formula  space group  functional  result
orthorhombic ScWB3  Cmcm, orthorhombic  r²SCAN  real part of the relative permittivity at 633 nm 3.7; imaginary permittivity ε″ at 633 nm 22
monoclinic Nd2BC  C2/m, monoclinic  r²SCAN+rVV10  elastic modulus c11 63.0 GPa; elastic modulus c12 26.4 GPa; elastic modulus c13 23.6 GPa; elastic modulus c22 108 GPa; elastic modulus c23 25.1 GPa; elastic modulus c33 183 GPa
tetragonal Y5InSn2  I4/mcm, tetragonal  r²SCAN  L* value 71; CIELAB a* 1; CIELAB yellow-blue coordinate b* 5; CIELAB chroma 6
monoclinic AgSnSbTe3  P2_1/m, monoclinic  r²SCAN+rVV10  electron density-of-states effective mass 1.4 m₀; Nc at room temperature 4.2e+19 per cm³; spacing of the two lowest CBs 0.00 eV; valence-band hole effective mass 0.29 m₀; m*_DOS,h 1.0 m₀; effective density of states for holes at room temperature 2.7e+19 per cm³